Computed values

[r2SCAN meta-GGA] Ta4CoP in I422: shear modulus = 143 GPa, Young's modulus = 359 GPa, Poisson ratio = 0.26, density = 14.7 g/cm³, hydrostatic bulk modulus = 246 GPa, universal anisotropy index = 0.01
[r2SCAN+U] Pd2NiK2O6 in C2/m: elastic constant (C11) = 217 GPa, elastic constant (C12) = 72.9 GPa, elastic constant (C13) = 48.8 GPa, elastic constant (C22) = 209 GPa, elastic constant (C23) = 43.7 GPa, elastic constant (C33) = 134 GPa
[r2SCAN+U] AlCu2Ba2F11 in P3_2: net magnetic moment = 0.00 μB/atom
[r2SCAN meta-GGA] IrRuLaP2 in I-4m2: electrons per atom (filled shells, Ir 5d) = 7.8, band centre from the Fermi level (filled shells, Ir 5d) = -4.06 eV, electrons per atom (filled shells, P 3p) = 3.4, band centre from the Fermi level (filled shells, P 3p) = -5.06 eV
[r2SCAN meta-GGA] Zn2NaRb3F9 in P-3m1: electrons per atom (filled shells, Rb 4p) = 6.0, band centre from the Fermi level (filled shells, Rb 4p) = -7.16 eV, electrons per atom (filled shells, Zn 3d) = 9.8, band centre from the Fermi level (filled shells, Zn 3d) = -4.04 eV, electrons per atom (filled shells, F 2p) = 5.8, band centre from the Fermi level (filled shells, F 2p) = -1.81 eV
[r2SCAN+rVV10 shifted to the HSE06 gap] eriochalcite (CuCl2·2H2O): onset of direct absorption at 1 per μm = 3.74 eV, theoretical onset above band gap = 0.08 eV, onset of direct absorption at 10 per μm = 3.95 eV, direct absorption at 589 nm = 0.00 per μm, efficiency of an ideal solar cell 0.5 μm thick by direct absorption = 0.5 %
[r2SCAN+rVV10] Sc2VTe4 in Cm: theoretical band gap = 0.57 eV
[r2SCAN meta-GGA] Bi6Ti3TeO18 in P1: gap slope with pressure = 3.1 meV/GPa, theoretical gap slope with log volume = -0.24 eV, theoretical least direct gap slope with log volume = 0.79 eV, hydrostatic bulk modulus = 77.7 GPa
[r2SCAN meta-GGA] Sn4Pd2Sr in Pnma: electrons per atom (filled shells, Pd 4d) = 9.3, band centre from the Fermi level (filled shells, Pd 4d) = -3.54 eV, electrons per atom (filled shells, Sn 5s) = 1.6, band centre from the Fermi level (filled shells, Sn 5s) = -7.27 eV, electrons per atom (filled shells, Sn 5p) = 2.7, band centre from the Fermi level (filled shells, Sn 5p) = -3.14 eV
[r2SCAN meta-GGA] Cu4PtLa2Ge3 in P-4m2: volume = 18.1 Å³/atom
[r2SCAN meta-GGA] Zn23Er6Ge in Fm-3m: formation energy = -0.39 eV/atom
[r2SCAN meta-GGA] Al5Mn2Ti in I4/mmm: interband ε2 (3 eV) = 14, interband ε2 (5 eV) = 12
[r2SCAN meta-GGA] Au4BaGe12 in Im-3: electrons per atom (filled shells, Ge 4p) = 2.7, band centre from the Fermi level (filled shells, Ge 4p) = -3.20 eV
[r2SCAN+U] PaCoBaO5 in C2/c: formation energy = -2.90 eV/atom
[r2SCAN meta-GGA] Ga4PdIr3Y2 in P-4m2: states at the Fermi level = 0.46 per eV per atom
[r2SCAN meta-GGA] AuIr2Nb2 in P4/mbm: absorption of a small sphere in water (400 to 700 nm) = 9.7 μm²/μm³, absorption of a small sphere in water (700 to 1350 nm) = 5.2 μm²/μm³
[r2SCAN meta-GGA] BaSr6Ca3 in P-1: volume = 53.5 Å³/atom
[r2SCAN+U shifted to the HSE06 gap] VMnF6 in P-1: refractive index at 589 nm (at 43° from b) = 1.87, refractive index at 589 nm (at 30° from a) = 2.12, refractive index at 589 nm (at 42° from c) = 2.16
[r2SCAN meta-GGA] In5PdLa3 in P-62m: permittivity at 633 nm (ε1) = -2.0, permittivity at 633 nm (ε2) = 26
[r2SCAN meta-GGA] SnNi6Co in P-6m2: absorption of a small sphere in water (400 to 700 nm) = 18 μm²/μm³, absorption of a small sphere in water (700 to 1350 nm) = 3.7 μm²/μm³
[r2SCAN meta-GGA] AlY4Ge8 in Pmm2: formation energy = -0.58 eV/atom
[HSE06 hybrid DFT] MoAgBrCl6 in P1: theoretical least direct gap = 0.88 eV, theoretical band gap with spin-orbit coupling = 0.75 eV
[r2SCAN+rVV10] ReAg6Br12 in R-3: plasma frequency = 0.80 eV, rms Fermi velocity = 1.38 ×10⁵ m/s, resistivity times mean free path = 114 ×10⁻¹⁶ Ω m², lowest plasma frequency = 0.51 eV, highest plasma frequency = 0.91 eV, resistivity times mean free path along best axis = 91.0 ×10⁻¹⁶ Ω m²
[r2SCAN+U] CrSbO4 (chromium antimonate) in P2_1/c: mean electron effective mass = 0.56 m_e
[r2SCAN meta-GGA] Cu2PdSr in Pmmn: plasma frequency = 4.32 eV, rms Fermi velocity = 6.43 ×10⁵ m/s, resistivity times mean free path = 18.2 ×10⁻¹⁶ Ω m², lowest plasma frequency = 2.84 eV, highest plasma frequency = 5.60 eV, resistivity times mean free path along best axis = 11.9 ×10⁻¹⁶ Ω m²
[r2SCAN meta-GGA] Mg2YGeN in P4/mmm: field gradient Vzz (Ge) = 7.18 ×10²¹ V/m², field gradient's asymmetry (Ge) = 0.00, quadrupole coupling size (Ge) = 34.0 MHz, highest NQR line (Ge) = 5.67 MHz, field gradient Vzz (N) = -3.57 ×10²¹ V/m², field gradient's asymmetry (N) = 0.00
[r2SCAN meta-GGA] Sn4PtIr3Sr2 in P-4m2, 193Ir Mössbauer spectrum: mean isomer shift against Ir metal = 0.04 mm/s
[r2SCAN meta-GGA] CoNiRhIr in R3m: volume = 12.6 Å³/atom
[r2SCAN meta-GGA] Pd2ZrHf3 in P4mm: permittivity at 633 nm (ε1) = -2.5, permittivity at 633 nm (ε2) = 31
[r2SCAN meta-GGA] eta-carbide-type Cu3Ti3O: absorption of a small sphere in water (400 to 700 nm) = 16 μm²/μm³, absorption of a small sphere in water (700 to 1350 nm) = 5.5 μm²/μm³
[r2SCAN meta-GGA] SnSrBaO4 in Cmcm: mean Bader basin volume (Ba) = 23.1 Å³, mean Bader basin volume (Sr) = 17.8 Å³, mean Bader basin volume (Sn) = 9.5 Å³, mean Bader basin volume (O) = 14.8 Å³
[r2SCAN meta-GGA] SnAl2AuBa in I4mm: reflectance (450 nm) = 55 %, reflectance (550 nm) = 56 %, reflectance (633 nm) = 56 %, reflectance (650 nm) = 54 %